Calculated properties

Li8PbO6 (R-3), electrons by r²SCAN with spin–orbit coupling -> maximum power factor per unit relaxation time (PF/τ) at 300 K 3.4 ×10¹⁰ W/(m K² s), maximum power factor per unit relaxation time (PF/τ) at 600 K 8.8 ×10¹⁰ W/(m K² s), maximum power factor per unit relaxation time (PF/τ) at 900 K 15 ×10¹⁰ W/(m K² s)
La3AgSnS7 (P63), holes by r²SCAN with spin–orbit coupling -> maximum power factor per unit relaxation time (PF/τ) at 300 K 7.9 ×10¹⁰ W/(m K² s), maximum power factor per unit relaxation time (PF/τ) at 600 K 14 ×10¹⁰ W/(m K² s), maximum power factor per unit relaxation time (PF/τ) at 900 K 15 ×10¹⁰ W/(m K² s)
monoclinic ZnC<sub>2</sub>O<sub>4</sub>N<sub>4</sub>H<sub>6</sub> (Pc, no. 7), free holes by HSE06 with spin–orbit coupling -> maximum power factor per unit relaxation time (PF/τ) at 300 K 19 ×10¹⁰ W/(m K² s), maximum power factor per unit relaxation time (PF/τ) at 600 K 30 ×10¹⁰ W/(m K² s), maximum power factor per unit relaxation time (PF/τ) at 900 K 31 ×10¹⁰ W/(m K² s)
monoclinic Rb<sub>2</sub>PaF<sub>7</sub> (C2/c, no. 15), free holes by HSE06 with spin–orbit coupling (remark: The holes are so heavy that they may hop rather than move in bands, which the calculation assumes) -> maximum power factor per unit relaxation time (PF/τ) at 300 K 3.2 ×10¹⁰ W/(m K² s), maximum power factor per unit relaxation time (PF/τ) at 600 K 2.8 ×10¹⁰ W/(m K² s), maximum power factor per unit relaxation time (PF/τ) at 900 K 2.6 ×10¹⁰ W/(m K² s)
MgGa2Se2S2 (R-3m), electrons by HSE06 with spin–orbit coupling -> maximum power factor per unit relaxation time (PF/τ) for Seebeck magnitudes ≥ 100 μV/K at 300 K 1.9 ×10¹⁰ W/(m K² s), maximum power factor per unit relaxation time (PF/τ) for Seebeck magnitudes ≥ 100 μV/K at 600 K 5.3 ×10¹⁰ W/(m K² s)
monoclinic ZnSiP (C2/m, no. 12), free holes by r²SCAN with spin–orbit coupling (remark: The undoped crystal's own electrons and holes change the coefficient by 10 μV/K or more up to 10¹⁹ per cm³ at 300 K, up to 10²⁰ at 600 K and up to 10²⁰ at 900 K, and the second set's often at heavier doping and lower temperature too. Those values, of which some even have their sign reversed, hang on the overlap, and on giving electrons and holes the same relaxation time. r2SCAN can close a real gap. HSE06 gives these bands a gap of 0.37 eV) -> maximum power factor per unit relaxation time (PF/τ) for Seebeck magnitudes ≥ 100 μV/K at 300 K 3.1 ×10¹⁰ W/(m K² s), maximum power factor per unit relaxation time (PF/τ) for Seebeck magnitudes ≥ 100 μV/K at 600 K 9.7 ×10¹⁰ W/(m K² s), maximum power factor per unit relaxation time (PF/τ) for Seebeck magnitudes ≥ 100 μV/K at 900 K 25 ×10¹⁰ W/(m K² s)
orthorhombic AgSnSbS<sub>4</sub> (Imma, no. 74), conduction-band electrons by HSE06 with spin–orbit coupling -> maximum power factor per unit relaxation time (PF/τ) for Seebeck magnitudes ≥ 100 μV/K at 300 K 2.5 ×10¹⁰ W/(m K² s), maximum power factor per unit relaxation time (PF/τ) for Seebeck magnitudes ≥ 100 μV/K at 600 K 10 ×10¹⁰ W/(m K² s)
rhombohedral SrCaTeSe (R3m, no. 160), free holes by HSE06 with spin–orbit coupling -> maximum power factor per unit relaxation time (PF/τ) for Seebeck magnitudes ≥ 100 μV/K at 300 K 2.6 ×10¹⁰ W/(m K² s), maximum power factor per unit relaxation time (PF/τ) for Seebeck magnitudes ≥ 100 μV/K at 600 K 11 ×10¹⁰ W/(m K² s)
LaYS2F2 (P4mm), electrons by r²SCAN with spin–orbit coupling -> maximum power factor per unit relaxation time (PF/τ) at 300 K 3.3 ×10¹⁰ W/(m K² s), maximum power factor per unit relaxation time (PF/τ) at 600 K 9.2 ×10¹⁰ W/(m K² s), maximum power factor per unit relaxation time (PF/τ) at 900 K 16 ×10¹⁰ W/(m K² s)
triclinic AgZn<sub>3</sub>GaS<sub>5</sub> (P1, no. 1), free holes by r²SCAN with spin–orbit coupling -> maximum power factor per unit relaxation time (PF/τ) at 300 K 7.3 ×10¹⁰ W/(m K² s), maximum power factor per unit relaxation time (PF/τ) at 600 K 17 ×10¹⁰ W/(m K² s), maximum power factor per unit relaxation time (PF/τ) at 900 K 21 ×10¹⁰ W/(m K² s)
BaSrAg2S2F2 (P4mm), electrons by r²SCAN with spin–orbit coupling -> maximum power factor per unit relaxation time (PF/τ) at 300 K 2.5 ×10¹⁰ W/(m K² s), maximum power factor per unit relaxation time (PF/τ) at 600 K 6.7 ×10¹⁰ W/(m K² s), maximum power factor per unit relaxation time (PF/τ) at 900 K 11 ×10¹⁰ W/(m K² s)
elpasolite Rb<sub>2</sub>NaYF<sub>6</sub>, free holes by HSE06 with spin–orbit coupling (remark: The holes are so heavy that they may hop rather than move in bands, which the calculation assumes) -> maximum power factor per unit relaxation time (PF/τ) at 300 K 27 ×10¹⁰ W/(m K² s), maximum power factor per unit relaxation time (PF/τ) at 600 K 29 ×10¹⁰ W/(m K² s), maximum power factor per unit relaxation time (PF/τ) at 900 K 26 ×10¹⁰ W/(m K² s)